Computed values

According to rev-vdW-DF2//r2SCAN+rVV10, Si(nPr)(OMe)3 adsorbed on amorphous SiO2 with 2.1 OSiMe3 and 2.1 OH per nm² (coverage 0.69 per nm², intact) (remark: not checked against measurements; one small patch, and a learned potential made the glass; the surface is metastable, as it has a lower form) has an adsorption energy (negative if bound) of -0.71 eV.

At the rev-vdW-DF2//r2SCAN+rVV10 level, CH3 adsorbed on Si(100)-(2×1) with one OH and one H per dimer, all OH on the same side of the row (0.85 intact molecules per nm²) (remark: not checked against measurements; a self-trapped state could be lower; the gap nearly closes, so it's sensitive to the cell and method; at best metastable, as a reacted form is lower in r2SCAN+rVV10; a bond of the surface opens) shows an adsorption energy (negative if bound) of -1.27 eV.